Within r²SCAN+rVV10//rev-vdW-DF2, the reaction Ir(acac)3(g) + 21/2 O2(g) → Ir(s) + 9 CO2(g) + 6 CO(g) + 15/2 H2(g) + 3 H2O(g) (acac: acetylacetonate) (remark: this method missed its lab check, putting depositions too far uphill) is found to have a reaction energy without zero-point or thermal corrections of -32.14 eV, a ΔG_rxn (200 °C, each gas at 1 bar) of -42.97 eV, a ΔG_rxn (300 °C, each gas at 1 bar) of -44.87 eV and a ΔG_rxn (400 °C, each gas at 1 bar) of -46.79 eV. the gas-phase electron-impact dissociative ionization InHI + e⁻ → H⁺ + InI + 2e⁻ was studied in ωB97M-V//ωB97X-D3(BJ) (remark: not checked against measurements), where its thermochemical threshold at 0 K equals 14.36 eV. an O vacancy whose neighbors include 2 N in place of 2 O, near the interface of a-HfO2 on a-In2O3 (in the amorphous HfO2, 2.0 Å away from interface 1) was studied in HSE06 (remark: one site in one model; a lower structure may be missing; a nearby site is lower; a lower state of another sort isn't counted; includes a wider rearrangement of the stack; an unsure charge correction; not checked against measurements), where its energy of the passivating reaction with atom exchange against N2 and O2 molecules (negative when exothermic), Fermi level mid-gap in amorphous In2O3 equals 7.30 eV. Within r²SCAN+rVV10, t-phase (P42/nmc) Hf0.5Zr0.5O2 with Gd and Ga dopants on 3.12% and 3.12% of the cation sites and compensating vacancies on 1.56% of the O sublattice (cell and ions relaxed to zero stress, single Hf15Zr15GdGaO63 SQS cell) is found to have an effective CN of Ga of 4.0, an average bond length of Ga of 1.876 Å, an effective CN of O of 3.2 and an average bond length of O of 2.133 Å. The reaction BuPO3H2 → O2P(OH)Bu* + H* (by O-H scission; BuPO3H2 = butylphosphonic acid) on a-MoO3 surface (4.1 OH nm⁻²) representing the native oxide of molybdenum (surface cell area 1.46 nm²) was studied in r²SCAN+rVV10 (remark: one patch of a glass that a learned potential made; the path is probably at a poor site), where its H–O bond length of the newly formed bond in the product equals 1.04 Å and its O–Mo bond length of the newly formed bond in the product equals 1.92 Å. C in an interstitial site at the commensurate CoAl(110)/3C-SiC(111) interface with Si termination on the SiC side (energetically preferred interstitial site, solute coverage of one atom per 0.90 nm², surface unit cells matched 8:11, relative rotation 12.4°, 3.1% and -3.3% strain on SiC) was studied in r2SCAN (remark: not checked against measurements; an idealized interface, with no sites tried inside the SiC; the host has moments that may be an artifact; may not be fully relaxed; the interface was relaxed in a higher electronic state), where its energy of the segregated solute minus that of the solute at an interstitial site in bulk CoAl equals -2.40 eV. Within r²SCAN+rVV10//rev-vdW-DF2, RuCl/RuAl(100) (Al-terminated) (remark: the same calculation in rev-vdW-DF2 missed its lab check) is found to have an E_form (ref. Ru(s), HCl(g), H2(g)) of -0.24 eV. Within PBE0-D3(BJ) on r²SCAN+rVV10 geometries, the reaction Si-CH3 + HCl → Si-Cl + CH4 of one molecule with one Si-CH3 bond in porous organosilicate glass (SiCOH) with two methyl groups to three Si (modelled as Si27C18O45H54) (at one 1.83 Å bond picked as typical, with the attacked Si bonded to 3 O and 1 C, and the leaving C to 3 H and 1 Si at angles of 110°, 110° and 112° to the bond) (remark: the same calculation in r2SCAN+rVV10 missed its lab check on reaction energies; the glass is a bond-switching model) is found to have a reaction energy (relative to the gas-phase molecule and pristine glass, by-product in the gas phase, negative if exothermic) of -0.96 eV. the decomposition of chemisorbed or physisorbed CH3CCHCCH to surface-bound CH2CCHCCH and H on Co/Si-terminated CoSi(100) was studied in RPBE//rev-vdW-DF2, where its barrier height from the adsorbed reactant to the transition state equals 1.03 eV. Within r²SCAN+rVV10, wurtzite AlN alloyed with B and Lu at 16.7% and 16.7% of the cation sites, respectively (cell and ions relaxed to zero stress, single Al32B8Lu8N48 SQS cell) is found to have an average Bader charge per Al atom of 2.49 e, an average Bader charge per B atom of 2.23 e, an average Bader charge per Lu atom of 1.93 e and an average Bader charge per N atom of -2.35 e. Within HSE06 ΔSCF on r²SCAN+rVV10 geometries, an O atom (bonded to O, and to Si of the surface; one of 2 alike) of intact adsorbed O3 on Si0.5Ge0.5(100)-(2×1), with one H on each dimer atom (coverage 0.82 per nm²) (remark: one random arrangement of the alloy; at best metastable, as a reacted form is lower; a bond of the surface opens; less sure, as electrons probably drifted into a level that the hole pulls down) is found to have an O 1s binding energy (referenced to the vacuum level of the adsorbate-free surface, calibrated to one measured line) of 537.11 eV. Cd on In's site in bixbyite In2O3 (Ia-3) (in its lowest form at each charge) was studied in HSE06 (remark: not checked against measurements), where its V_rel (q = 0) equals 2.7 Å^3.